Computed values

Compound & Space group & System & Method & Remark & γ_surf [J/m²] \\
\hline
YAgS2(1 0 0) surface & C2, no. 5 & 16.6 Å thick film & DFT (LDA) & doubtful: it includes the strain energy of another functional's geometry & 0.65 \\